BiXeF9 (P-1): calculated and measured properties

Density: experiment: 4.69 g/cm³ (single crystal, calculated from X-ray cell, X-ray diffraction) | calculated: r²SCAN+rVV10 5.16 g/cm³